- PbS, sheet: PBEsol ionization potential 4.5 eV
- Ga5Al2P2As5 (R3m), -1.5% uniaxial strain along [1-100]: PBE unit cell dimension a 3.972 Å, c-axis length 68.96 Å, density ρ 4.394 g/cm³, average nearest-neighbor distance ⟨dNN⟩ 2.429 Å, shortest Al–neighbor distance in the first coordination shell 2.411 Å, maximum first-shell bond length around aluminum 2.482 Å
- tetragonal Fe2 Mn2 Ni5 Pt1 (P4mm, No. 99), +0.5% axial strain in the [001] direction: PBE density of states within about 0.2 eV of the Fermi energy 1.013 states/eV per atom, degree of spin polarisation around EF -41.19 %, largest atomic spin magnetic moment 3.345 μ_B, energy difference ΔE with respect to the unstrained lattice 0.118 meV/atom, stress along the uniaxial loading direction (positive for tension) 0.451 GPa
- orthorhombic Mn2 N1 Zn2 (Cmmm, No. 65): PET-OMat-S (machine-learned potential) (remark: doubtful: it relaxed to a cell whose proportions differ from the given one's by over 8%) volume per atom 13 A^3/atom